The (Hf_La–O_i) defect complex in hexagonal La2O3 [P-3m1] (charge 0, spin 1/2, about Cs symmetry, nucleus: La with 7 O at 2.37 to 2.71 Å, 2.56 Å from the atom with the most spin, mean of 2 alike) was studied in r2SCAN on HSE06 geometries (remark: this charge is never the stable one; the isotropic part lacks core polarization), where its isotropic ¹³⁹La hyperfine coupling a equals -12.0 MHz and its axial ¹³⁹La hyperfine coupling b (A∥ = a + 2b) equals 1.22 MHz.